First-principles data

1. Mg2Co3Cu3C2 (space group P-4m2, tetragonal), at 2.5 gigapascals: GGA-PBEsol volume per atom 10.9 A^3/atom
2. GeSi3O8 (space group P2/m), -1% biaxial strain in the (001) plane: HSE06@PBE calculated electronic band gap 5.72 eV
3. Sn3Ge3Si6N16 (space group P1): GGA-PBEsol (remark: doubtful) hole conductivity effective mass (directional harmonic mean) 1.685 m0
4. diamond cubic Si (space group Fd-3m): revPBE (remark: doubtful: it includes the strain energy of another functional's geometry) relative energy ΔE vs. the lonsdaleite-type polymorph -11.25 meV atom⁻¹
5. tetragonal diplatinum silicide, at 10 gigapascals: r²SCAN electronic density of states near the Fermi level (within about 0.2 eV) 0.236 states/eV per atom, mean Fermi velocity ⟨vF⟩ 10.94 10⁵ m/s
6. SiO2 (space group P6222): GGA-PBEsol (remark: doubtful: it includes the strain energy of another functional's geometry) structural energy difference relative to the P1 form -28.61 meV atom⁻¹
7. LaYGeI2, sheet: HSE06@PBE calculated direct gap Eg,dir 0.991 eV
8. Fe13Mn3 (space group P4/mmm): MEAM (force field) volume per atom 11.8 A^3/atom
9. MgCdTe2 (space group P4/mmm, tetragonal), uniaxial strain ∥ [001]: -1.5%: DFT-LDA a 4.189 Å, unit cell dimension c 5.821 Å, ρ 6.372 g cm⁻³, average distance from each atom to its closest neighbor 2.910 Å, shortest Mg–X distance (X in the first shell) 2.910 Å, maximum distance from Mg to its first-shell neighbors 2.962 Å
10. ZrTi2GeO8 (space group Cm): DFT-LDA shortest O–X distance (X in the first shell) 1.837 Å, maximum distance from O to its first-shell neighbors 2.133 Å
11. WAl4 (space group Cm, monoclinic), (010) plane strained biaxially by +1%, remaining dimensions unchanged: GGA-PBE (remark: doubtful) electronic density of states near the Fermi level (within about 0.4 eV) 0.285 states/eV per atom
12. PtCo3Si4 (space group P4mm, tetragonal): GGA-PBE net spin moment 0.14 Bohr magnetons per atom
13. GeSi4C5 (space group R3m): mBJ calculated electronic band gap 2.78 eV
14. Ag2GaAlS4 (space group Fmm2): r²SCAN+rVV10 energy relative to the I-4 ordering 34.46 meV atom⁻¹
15. KNaHI (space group P4mm, tetragonal): SevenNet-l3i5+D3(BJ) (machine-learned potential) bulk modulus K 13 GPa
16. CdHgBr4, 2D sheet, uniaxially strained in-plane by +3.2%, normal to a shortest lattice vector: r²SCAN ionization potential (IP) 7.44 eV
17. Al4AsP3 (space group P-43m): GGA-PBE (remark: without LO-TO splitting) highest phonon wavenumber at q = 0 (without LO–TO splitting) 415 1/cm
18. Hf2CSi (space group R-3m): MACE-MPA-0 (machine-learned potential) volume per atom 15.6 A^3/atom
19. Pd2Ag7Cu3Sn4 (space group Pm), -3.6% uniaxial strain along [001], other dimensions held: SCAN electronic density of states near the Fermi level (within about 0.4 eV) 0.293 states/eV per atom
20. In3AlO6 (space group R3, rhombohedral): SevenNet-l3i5 (machine-learned potential) lowest zone-center optical phonon frequency (negative if imaginary) 129.7 1/cm
21. Ge3Si3C (space group Cm, monoclinic), uniaxial [001] strain of +2%, laterally clamped: DFT-LDA electronic density of states near the Fermi level (within about 0.4 eV) 0.075 states/eV per atom
22. Cd5Zn3S7Se (space group P3m1, trigonal): GGA-PBE E_form -0.65 eV per atom
23. WVO4 (space group Pmn2_1, orthorhombic), biaxially strained by -1.5% in the (010) plane: GGA-PBE volume per atom 10.7 A^3/atom
24. Pb2HfTiO6 (space group P4/mmm): DFT-LDA calculated direct gap Eg,dir 2.244 eV
25. HgPbSTe (space group P3m1, trigonal): rSCAN electronic density of states near the Fermi level (within about 0.2 eV) 0.038 states/eV per atom
26. HfWN2 (space group P-3m1, trigonal): AM05 (remark: doubtful: it includes the strain energy of another functional's geometry) E_form -0.88 eV per atom
27. tin monosulfide (space group P6_3mc, hexagonal): rev-vdW-DF2 (remark: doubtful) mean distance between the tin site and the 6 closest atoms 3.028 Å
28. CdSnO2 (space group P4mm, tetragonal): GGA-PBE calculated electronic band gap 0.64 eV
29. Ba2NF (space group P-3m1, trigonal), biaxially strained by +4.5% in the (0001) plane: HSE06@PBE calculated direct gap Eg,dir 2.570 eV
30. InGaN2 (space group P-4m2, tetragonal): rev-vdW-DF2 Hill-averaged shear modulus GH 69.15 GPa, modulus of elasticity (Hill average) 178.9 GPa, stiffness matrix element C11 257.3 GPa, stiffness matrix element C12 56.49 GPa, stiffness matrix element C13 117.6 GPa, stiffness matrix element C33 201.2 GPa
31. Sn7Si5 (space group P3m1, trigonal), biaxially strained by -2% in the (0001) plane: GGA-PBEsol volume per atom 27.5 A^3/atom
32. MgCuPCl (space group Pmm2, orthorhombic), uniaxial strain ∥ [100]: -0.75%: GGA-PBE a 3.470 Å, b lattice parameter 4.264 Å, unit cell dimension c 6.134 Å, ρ 2.823 g cm⁻³, average distance from each atom to its closest neighbor 2.325 Å, shortest P–X distance (X in the first shell) 2.205 Å